Computed values

A recoiling Sb atom in GaSb (space group F-43m) (bonded to 4 Ga, 144-atom cell at 0 K, kicked about 3° off [110], 33° from pointing at a bonded neighbour, on a line that passes 0.2 Å from the Sb atom 4.3 Å ahead, one trajectory after a recoil of 15.7 eV) was studied in r²SCAN molecular dynamics, where its excess potential energy over the defect-free crystal at t = 7.47 fs equals 0.68 eV, its excess potential energy over the defect-free crystal at t = 12.12 fs equals 1.80 eV, its excess potential energy over the defect-free crystal at t = 17 fs equals 3.31 eV, its excess potential energy over the defect-free crystal at t = 25.07 fs equals 4.88 eV, its excess potential energy over the defect-free crystal at t = 34.29 fs equals 4.37 eV and its excess potential energy over the defect-free crystal at t = 50.88 fs equals 5.90 eV.
A struck N lattice atom in BN (boron nitride) (h-BN structure, bonded to 3 B, 192-atom cell, 0 K, r2SCAN+rVV10 lattice parameters, PKA direction [0.76 -1 0.24 -0.22] in four-index notation, 24° off-bond, 0.6 Å impact parameter on the B atom 1.3 Å ahead, individual trajectory, recoil energy 32.6 eV) was studied in RPBE on r²SCAN geometries (remark: not checked against measurements), where its excess potential energy ΔE_pot over the pristine lattice at the trajectory's highest-energy snapshot equals 21.91 eV.